Calculated properties

## orthorhombic Ta3NbC2N2 (space group Pmm2, No. 25)
LDA results
density of states N(E) averaged over approximately E_F ± 0.2 eV: 0.530 states/eV per atom

## orthorhombic MgLa2 (space group Cmcm, No. 63)
rev-vdW-DF2 results
density of states N(E) averaged over approximately E_F ± 0.2 eV: 1.094 states/eV per atom

## CsNaMoCl6 (space group P312), +1.2% biaxial strain in the (0001) plane
TASK results
remark: doubtful: the run may have ended in a false, metastable or unconverged electronic or spin state
density of states N(E) averaged over approximately E_F ± 0.2 eV: 0.866 states/eV per atom
DOS spin polarization near E_F: 100 %
largest local spin magnetic moment μ_spin: 1.920 μ_B

## Si2CGe (space group P63mc), -1.5% biaxial strain in the (0001) plane
LDA+SOC results
density of states N(E) averaged over approximately E_F ± 0.2 eV: 0.208 states/eV per atom

## Ta5W (space group P4/mmm)
LDA results
density of states N(E) averaged over approximately E_F ± 0.2 eV: 1.071 states/eV per atom

## MgZnGa (space group P63/mmc)
PBEsol results
density of states N(E) averaged over approximately E_F ± 0.2 eV: 0.306 states/eV per atom
unscreened plasma energy averaged over polarisation directions: 8.502 eV
in-plane Drude plasma frequency: 7.647 eV
c-axis unscreened plasma energy: 9.995 eV
direction-averaged ρλ: 8.477 10⁻¹⁶ Ω m²
bulk resistivity × MFP, basal plane: 9.817 10⁻¹⁶ Ω m²

## monoclinic Ni2CuAl5 (space group Pm, No. 6)
PBEsol results
density of states N(E) averaged over approximately E_F ± 0.2 eV: 0.362 states/eV per atom
VRH shear modulus G: 52.82 GPa
Hill-averaged Young's modulus: 139.1 GPa
ν (Hill average): 0.317
longitudinal acoustic velocity (polycrystalline average): 6.303 km/s
transverse wave speed c_T in a polycrystalline solid: 3.265 km/s

## orthorhombic Ta2ZrTiN4 (space group Cmmm, No. 65)
r2SCAN-L results
remark: doubtful: the k-mesh, or the interpolation on it, may be too coarse
density of states N(E) averaged over approximately E_F ± 0.2 eV: 0.399 states/eV per atom

## cubic MgTiRuIr (space group F-43m, No. 216)
mTASK results
density of states N(E) averaged over approximately E_F ± 0.2 eV: 0.571 states/eV per atom
Fermi velocity averaged over the Fermi surface: 5.446 10⁵ m/s

## Ti5VNiPd (space group Pmm2), +1.5% biaxial strain in the (100) plane
r2SCAN+SOC results
density of states N(E) averaged over approximately E_F ± 0.2 eV: 1.046 states/eV per atom
E_strain: 5.489 meV atom⁻¹
mean in-plane stress σ_∥ (positive = tensile): 3.750 GPa

## HfZrSe2Te2 (space group Pm)
rVV10 results
density of states N(E) averaged over approximately E_F ± 0.2 eV: 0.198 states/eV per atom
VRH shear modulus G: 19.75 GPa
Hill-averaged Young's modulus: 49.00 GPa
ν (Hill average): 0.240

## tetragonal CaAg2Ge2 (space group I4/mmm, No. 139), +1% uniaxial strain along [110]
OFR2 results
density of states N(E) averaged over approximately E_F ± 0.2 eV: 0.290 states/eV per atom
E_strain: 0.332 meV atom⁻¹
σ (uniaxial, tension positive): 0.579 GPa

## tetragonal PtRhIn2 (space group P4/mmm, No. 123)
optB86b-vdW results
density of states N(E) averaged over approximately E_F ± 0.2 eV: 0.437 states/eV per atom

## MgZrZn2 (space group P4/mmm)
WC results
density of states N(E) averaged over approximately E_F ± 0.2 eV: 0.526 states/eV per atom
Fermi velocity averaged over the Fermi surface: 5.060 10⁵ m/s

## cubic V6SiAs (space group Pm-3, No. 200)
LAK results
density of states N(E) averaged over approximately E_F ± 0.2 eV: 1.015 states/eV per atom

## tetragonal TaNbRu2 (space group P4/mmm, No. 123)
WC results
density of states N(E) averaged over approximately E_F ± 0.2 eV: 0.845 states/eV per atom
Fermi velocity averaged over the Fermi surface: 4.136 10⁵ m/s

## ScAg5 (space group P-62m)
LDA results
density of states N(E) averaged over approximately E_F ± 0.2 eV: 0.503 states/eV per atom

## HfAuCu (space group P4/nmm)
HSE12+SOC results
density of states N(E) averaged over approximately E_F ± 0.2 eV: 0.218 states/eV per atom

## rhombohedral Sc2Co3Pt (space group R-3m, No. 166)
WC results
density of states N(E) averaged over approximately E_F ± 0.2 eV: 0.820 states/eV per atom
DOS spin polarization near E_F: -38.73 %
largest local spin magnetic moment μ_spin: 1.174 μ_B

## ZrMoSe4 (space group C2/m)
r2SCAN results
density of states N(E) averaged over approximately E_F ± 0.2 eV: 0.294 states/eV per atom
DOS spin polarization near E_F: 89.52 %
largest local spin magnetic moment μ_spin: 1.742 μ_B

## orthorhombic ZrVNb2N4 (space group Pmm2, No. 25), on the lattice of ZrTaNb2N4
HSEsol+SOC results
density of states N(E) averaged over approximately E_F ± 0.2 eV: 0.354 states/eV per atom

## monoclinic Be2Ge2BiSb3 (space group C2, No. 5)
TM results
density of states N(E) averaged over approximately E_F ± 0.2 eV: 0.025 states/eV per atom

## trigonal CaMn2As2 (space group P-3m1, No. 164), +2% biaxial strain in the (0001) plane
PBEsol results
remark: not the ground state
density of states N(E) averaged over approximately E_F ± 0.2 eV: 0.714 states/eV per atom
DOS spin polarization near E_F: -6.77 %
largest local spin magnetic moment μ_spin: 2.353 μ_B
E_strain: 6.902 meV atom⁻¹
mean in-plane stress σ_∥ (positive = tensile): 2.742 GPa

## cubic Ba2ZrTaO6 (space group Fm-3m, No. 225)
PBEsol results
density of states N(E) averaged over approximately E_F ± 0.2 eV: 0.190 states/eV per atom
VRH shear modulus G: 92.04 GPa
Hill-averaged Young's modulus: 235.5 GPa
C11: 350.4 GPa
C12: 91.82 GPa
C44: 73.12 GPa